First-principles data

1. γ-molybdenum monocarbide: PBEsol N(E) within ~0.2 eV of EF 0.210 states/eV per atom, Fermi-surface average of vF 5.747 10⁵ m/s
2. Ti-Ni compound Ti3Ni5 [Im-3m]: PBEsol N(E) within ~0.2 eV of EF 1.168 states/eV per atom
3. LiMgAuSn [F-43m]: LDA (VWN) N(E) within ~0.2 eV of EF 0.175 states/eV per atom, Fermi-surface average of vF 8.267 10⁵ m/s
4. CsCl-type RuGa: WC N(E) within ~0.2 eV of EF 0.894 states/eV per atom, Fermi-surface average of vF 4.800 10⁵ m/s
5. bismuth monoselenide [P6_3/mmc]: PBEsol (remark: doubtful) N(E) within ~0.2 eV of EF 0.536 states/eV per atom, Fermi-surface average of vF 6.898 10⁵ m/s
6. LiHgB2C2 [P-3m1]: PBE N(E) within ~0.2 eV of EF 0.232 states/eV per atom
7. CdI2-type iron(II) bromide [P-3m1], +0.5% [11-20] uniaxial strain: rev-vdW-DF2 N(E) within ~0.2 eV of EF 0.950 states/eV per atom, Fermi-surface average of vF 1.217 10⁵ m/s, near-EF spin polarization -100 %, maximum atom-resolved spin moment 3.452 μB, elastic strain energy 0.105 meV/atom, tension-positive uniaxial stress 0.280 GPa; vs observed: unstrained FeBr2 (P-3m1): ordered moment = 4.2 μB (for Fe, 4.2 K)
8. Li2AlPTe [P4/mmm], on the lattice of Li2GaPTe: PW91 N(E) within ~0.2 eV of EF 0.193 states/eV per atom
9. SiC [I-4m2], +2% biaxial strain in the (001) plane, other dimensions held: PBE+D3(BJ)-ATM N(E) within ~0.2 eV of EF 0.241 states/eV per atom, avg. in-plane stress (+ = tension) 6.514 GPa
10. moncheite (platinum ditelluride), under biaxial strain of +1% in the (10-10) plane: LDA N(E) within ~0.2 eV of EF 0.439 states/eV per atom
11. mercury sulfide [Cmcm]: LDA (VWN) N(E) within ~0.2 eV of EF 0.363 states/eV per atom, Fermi-surface average of vF 6.705 10⁵ m/s
12. yttrium nickel borocarbide [I4/mmm]: vdW-DF-C09 N(E) within ~0.2 eV of EF 0.480 states/eV per atom
13. Fe-Co-Ni compound FeCoNi6 [R-3m]: PBEsol N(E) within ~0.2 eV of EF 1.196 states/eV per atom, near-EF spin polarization -66.99 %, maximum atom-resolved spin moment 2.786 μB
14. YRe2SiC [Cmcm], at 8 GPa: r²SCAN N(E) within ~0.2 eV of EF 0.402 states/eV per atom
15. Ba2TiRuO6 (barium titanium ruthenium oxide) [Fm-3m]: optB86b-vdW N(E) within ~0.2 eV of EF 0.270 states/eV per atom, near-EF spin polarization -69.82 %, maximum atom-resolved spin moment 1.352 μB
16. AlVO2Se2 [P-6m2]: LDA (remark: doubtful) N(E) within ~0.2 eV of EF 0.573 states/eV per atom, near-EF spin polarization -20.16 %
17. Re2Se3Te [P3m1]: LDA N(E) within ~0.2 eV of EF 0.856 states/eV per atom, maximum atom-resolved spin moment 0.000 μB
18. rock-salt SnSb [Fm-3m], -2% uniaxial strain along [111]: PBE (remark: doubtful: the k-mesh, or the interpolation on it, may be too coarse) N(E) within ~0.2 eV of EF 0.488 states/eV per atom, Fermi-surface average of vF 12.75 10⁵ m/s
19. TiPdSi2 (titanium palladium silicide) [Pmc2_1], under biaxial strain of -0.5% in the (100) plane: r²SCAN N(E) within ~0.2 eV of EF 0.380 states/eV per atom
20. HfNb [C2/m]: PBE N(E) within ~0.2 eV of EF 1.157 states/eV per atom
21. Au-Sc-Pb compound AuScPb2 [Fm-3m]: PBEsol N(E) within ~0.2 eV of EF 0.825 states/eV per atom, Fermi-surface average of vF 5.000 10⁵ m/s
22. HfPbCSn [P3m1]: r²SCAN N(E) within ~0.2 eV of EF 0.514 states/eV per atom
23. Nb4AsP3 [C2], under biaxial strain of +0.8% in the (001) plane: PBEsol (remark: doubtful) N(E) within ~0.2 eV of EF 0.119 states/eV per atom
24. TiIrCo2 [P4/mmm]: PBEsol N(E) within ~0.2 eV of EF 1.088 states/eV per atom, Fermi-surface average of vF 3.056 10⁵ m/s, Voigt–Reuss–Hill shear modulus 142.0 GPa, polycrystalline Young's modulus (Hill) 362.2 GPa, C11 387.1 GPa, C12 228.8 GPa